InAl4As4Sb (11-20) [R3m], film thickness 8.3 Å | SG4 | ionization energy: 5.01 eV
Bi2Te2Se (010) [P21/m], film thickness 4.3 Å | LDA | ionization energy: 5.46 eV
ScAgSe2 [P212121], (100) surface, 6.0 Å film | HISS+SOC | ionization energy: 6.12 eV
Ca3InN3 (001) [Cmcm], film thickness 7.5 Å | HSE06 | ionization energy: 4.01 eV
RbK2H2F (110) [I4/mmm], film thickness 8.4 Å | r2SCAN | ionization energy: 3.79 eV
Y2AsSb [P63/mmc], (11-20) surface, 4.2 Å film | HSE06 | ionization energy: 5.36 eV
KInS (001) [Cmcm], film thickness 9.0 Å | HISS | ionization energy: 4.15 eV
ordered Mg0.5Zn0.5O (100) [Pmmn], film thickness 7.5 Å | PBEsol | ionization energy: 4.76 eV